First-principles data

BaAuInSn<sub>2</sub> (I4mm, tetragonal) by DFT-r2SCAN => real dielectric function ε<sub>1</sub>(633 nm) -1.8, ε<sub>2</sub> at 633 nm 18
KC<sub>2</sub>O<sub>4</sub>N<sub>5</sub>·2H<sub>2</sub>O (P1, triclinic) by r²SCAN+rVV10 => effective mass of holes at 3° to the a-axis 4.6 m_e, hole effective mass m<sub>h</sub>* at 7° from the b* axis 27 m_e
Ba5SrCa2 (Pmc21) by DFT-r2SCAN => net magnetization 0.00 Bohr magnetons per atom
CaY<sub>2</sub>Pt<sub>9</sub> (R-3m, rhombohedral) by DFT-r2SCAN => calculated bandgap 0.00 eV